Fe4Co3Pd in I4/mmm, (100) surface, 5.8 Å film; PBEsol; electronic density of states near the Fermi level (within about 0.2 eV) 0.922 states/eV per atom; spin polarization near E_F -70.62 %; highest spin magnetic moment among all atomic sites 2.989 μB
Cr3Pd2, (110) surface slab, ca. 8 Å thick, outermost chromium exchanged for tantalum; PBEsol; electronic density of states near the Fermi level (within about 0.2 eV) 1.122 states/eV per atom; spin polarization near E_F -4.81 %; highest spin magnetic moment among all atomic sites 0.458 μB
Zr2CrN3 in No. 71, (010) facet, 9.0 Å thick film; HSE06; electronic density of states near the Fermi level (within about 0.2 eV) 0.203 states/eV per atom; highest spin magnetic moment among all atomic sites 3.237 μB
AgIn4 in No. 87, (110) facet, 19.5 Å thick film; mTASK (remark: doubtful: the k-mesh, or the interpolation on it, may be too coarse); electronic density of states near the Fermi level (within about 0.2 eV) 0.372 states/eV per atom
Ca4RhAg3 in No. 166; HSE06; electronic density of states near the Fermi level (within about 0.2 eV) 0.349 states/eV per atom
HfTi2O, (100) surface slab, around 9 Å in thickness, indices relative to the ordered structure's axes, outermost Ti exchanged for Ge; PBEsol; electronic density of states near the Fermi level (within about 0.2 eV) 0.647 states/eV per atom
SrCuZn2Ga in No. 44; PBEsol; electronic density of states near the Fermi level (within about 0.2 eV) 0.511 states/eV per atom; Hill shear modulus 27.33 GPa; E_VRH 71.72 GPa; Poisson's ratio (Hill) 0.312; v_L (polycrystal) 4.027 km/s; aggregate shear-wave velocity V_S 2.105 km/s
ZrRhPdAl in I-4m2, (100) surface, 4.1 Å film; r2SCAN; electronic density of states near the Fermi level (within about 0.2 eV) 0.594 states/eV per atom
BaRh2GaAs in No. 107; MVS; electronic density of states near the Fermi level (within about 0.2 eV) 0.287 states/eV per atom
Nb4GaSb2 in No. 140, (101) facet, 11.2 Å thick film; PBEsol; electronic density of states near the Fermi level (within about 0.2 eV) 0.698 states/eV per atom
LaCu2InGe in No. 129; r2SCAN; electronic density of states near the Fermi level (within about 0.2 eV) 0.394 states/eV per atom
Nb2Ir2In in No. 127, (100) facet, 11.5 Å thick film; r2SCAN; electronic density of states near the Fermi level (within about 0.2 eV) 0.727 states/eV per atom